With a mean-field microkinetic model on RPBE//rev-vdW-DF2 (worse than guessing on published processes), we obtain for thermal atomic layer deposition of Ti5Si3 from TiI4, followed by SiH4 and then H2, on the mixed Si/Ti-terminated Ti5Si3(0001) surface (doses: 10 Pa for 2 s then 100 Pa for 10 s then 100 Pa for 10 s, with 5 s purges) (remark: this model missed its lab check; etching; that may be false, as this functional puts deposition too far uphill; etching may be this functional's error) a net number of Si atoms deposited per unit area per cycle at 400 °C of -2.4 atoms/nm² and a net number of Ti atoms deposited per unit area per cycle at 400 °C of -3.9 atoms/nm².

Calculations on thermal ALD of TiSi on Si-terminated TiSi(210) (axes b < c < a) from Ti(N(CH3)2)3Cp, then SiH2I2 (doses: 10 Pa for 2 s then 100 Pa for 10 s, with 5 s purges) with a mean-field microkinetic model on r²SCAN+rVV10//rev-vdW-DF2 (worse than guessing on published processes) (remark: this model missed its lab check; the model has no sink for the precursor's carbon, so any that stays limits growth; some by-products' volatility is assumed; no growth of TiSi, with solid Si3N4 favoured; that may be false, as this functional puts deposition too far uphill) yield a net number of Si atoms deposited per unit area per cycle at 200 °C of 0.00 atoms/nm² and a net number of Ti atoms deposited per unit area per cycle at 200 °C of 0.00 atoms/nm².